Calculated properties

Q: What does PBE+D3(BJ) give for AsI3 (R-3)?
A: The total (electronic + ionic) dielectric constant is 19.1.
When it is measured, the static permittivity is 5.38 (291 K, at 375 MHz).

Q: What does PBEsol give for the (1 1 0) face of RhNiAl₂ (P4/mmm, #123) (8.4 Å thick film)?
A: The vacuum work function is 4.86 eV.

Task: estimate the PBEsol result for the (1 0 0) face of SnSi₂CGe₂ (Imm2, #44) (5.6 Å thick film).
Answer: vacuum work function 4.78 eV

Q: What does PBEsol give for Ti₂SiGe (Pmmm, #47)?
A: The a is 3.629 Å, the length of lattice vector b is 3.769 Å and the unit-cell edge length c is 4.343 Å.

Q: What does PBEsol give for the (001) surface of InTaS2Se2 (P21/c) (9.5 Å film)?
A: The electron affinity is 4.66 eV.

Q: What does LDA give for the (101̄0) face of K₂ClBr (R3̄m, #166) (6.4 Å thick film)?
A: The mean nearest-neighbor separation is 2.965 Å, the geometric slab thickness excluding atomic radii is 6.353 Å and the shortest interatomic distance is 2.867 Å.

Task: estimate the vdW-DF-cx result for LiAlS₂ (R3m, #160).
Answer: calculated bandgap 1.61 eV

Task: estimate the MACE-MPA-0 (machine-learned potential) result for monoclinic AlGaO₃.
Answer: cell volume per atom 10.2 A^3/atom

Task: estimate the PBE+D3 result for Se substituting for I in Ba2OI2 (Ibam) (25% Se).
Answer: net spin magnetisation per cell 1 μB and largest on-site spin moment 0.780 μB

Q: What does HSE06@PBE give for an atomically thin sheet of In₂SeS (P3m1, #156) (1L nanosheet) (remark: doubtful)?
A: The ionization energy is 6.78 eV.

Task: estimate the r2SCAN result for MgIn₂Sn (Cmmm, #65).
Answer: bulk elastic modulus 46 GPa

Q: What does r2SCAN give for the (1 1 1) face of LuIn₃ (Pm3̄m, #221) (5.2 Å thick film) (remark: doubtful)?
A: The density of electronic states g(E) within roughly 0.2 eV on either side of the Fermi level is 0.735 states/eV per atom.

Q: What does LDA give for a (001) film of AlN (about 10 Å thick, with B for the outermost Al)?
A: The density of electronic states g(E) within roughly 0.2 eV on either side of the Fermi level is 0.101 states/eV per atom.

Task: estimate the PBEsol result for a (001) thin film of Ru₂Al₃ (approximately 14 Å thick, with Ti on the outermost Al sites).
Answer: magnetic moment per atom 0.06 μ_B/atom

Task: estimate the PBE result for an atomically thin sheet of Sb₄Se₅S.
Answer: ionization energy 5.43 eV

Task: estimate the PBE result for KNaTeO3 (P3) (remark: doubtful: it includes the strain energy of another functional's geometry).
Answer: energy of mixing ΔE_mix (reference states: K₂TeO₃ and Na₂TeO₃, both in space group P3̄) 18.59 meV atom⁻¹

Task: estimate the LDA result for aluminum replacing zinc (site 3 of 3) in CdZn₃Te₄ (Pm, #6) (x_Al = 16.7%).
Answer: calculated largest eigenvalue gap in the neighborhood of the Fermi level 0.868 eV and calculated occupied-unoccupied gap 0.000 eV

Q: What does HSE06 give for the (010) surface of Ga3PAsSb (Imm2) (4.1 Å film)?
A: The ionization energy is 5.15 eV.

Q: What does MACE-MPA-0 (machine-learned potential) give for Al₄GeO₈ (C2/m, #12)?
A: The lowest Γ-point phonon frequency excluding acoustic modes (imaginary reported as negative) is 156.9 cm⁻¹.

Task: estimate the LDA result for nitrogen replacing carbon (next to 4 Mo) in MoSiC₂ (P3m1, #156) (1 out of 16).
Answer: density of electronic states g(E) within roughly 0.4 eV on either side of the Fermi level 0.363 states/eV per atom

Task: estimate the PBEsol result for Mg₄Ge₂SnSiN₈ (P1, #1) (remark: doubtful: it includes the strain energy of another functional's geometry).
Answer: ΔEf -0.79 eV per atom

Task: estimate the PBEsol result for a neutral hafnium vacancy (site 1 of 2) in Hf₃ZrO₈ (Pmm2, #25) (24-atom host supercell) (remark: doubtful).
Answer: calculated largest eigenvalue gap in the neighborhood of the Fermi level 3.908 eV

Task: estimate the r2SCAN result for strontium replacing calcium in 6R-CaSi₂ (R3̄m, #166) (1 out of 8).
Answer: density of electronic states g(E) within roughly 0.4 eV on either side of the Fermi level 0.139 states/eV per atom

Task: estimate the PBE+D3(BJ) result for Hf₂ZrS₆ (C2/m, #12).
Answer: cell volume per atom 21.6 A^3/atom

Q: What does PBE give for the (1 1 0) face of face-centered cubic Pd (7.0 Å thick film)?
A: The density of electronic states g(E) within roughly 0.2 eV on either side of the Fermi level is 2.316 states/eV per atom.

Task: estimate the LDA result for the (112̄0) face of LiBiO₃ (R3̄c, #167) (8.1 Å thick film).
Answer: ionization energy 7.48 eV

Task: estimate the PBE result for Zr₂VN₃ (P3̄m1, #164) (remark: doubtful).
Answer: calculated bandgap 0.00 eV

Q: What does PBEsol give for gallium replacing lithium in LiFeAs (P4/nmm, #129) (x_Ga = 25%)?
A: The density of electronic states g(E) within roughly 0.4 eV on either side of the Fermi level is 0.619 states/eV per atom, the net spin magnetisation per cell is 0.001 μB, the largest on-site spin moment is 0.000 μB and the electron spin polarization in an energy window around EF is -2.28 %.

Task: estimate the r2SCAN result for a neutral tin vacancy in half-Heusler MgCuSn (24-atom supercell, referenced to the pure elements).
Answer: E_form 2.31 eV

Q: What does PBEsol give for the (0 1 0) face of IrPtSi₂ (P2₁/m, #11) (3.6 Å thick film)?
A: The mean nearest-neighbor separation is 2.350 Å, the geometric slab thickness excluding atomic radii is 2.426 Å and the shortest interatomic distance is 2.340 Å.

Q: What does r2SCAN give for As substituting for C (site 5 of 5) in C5Si (P3m1) (under +0.75% of biaxial strain in the (0001) plane ({111} on the underlying cubic axes), 1 in 45) (remark: doubtful: it includes the strain energy of another functional's geometry)?
A: The substitutional energy is 4.15 eV.

Task: estimate the PBE+D3(BJ) result for Na₂Au₃ (Immm, #71).
Answer: density of electronic states g(E) within roughly 0.2 eV on either side of the Fermi level 0.236 states/eV per atom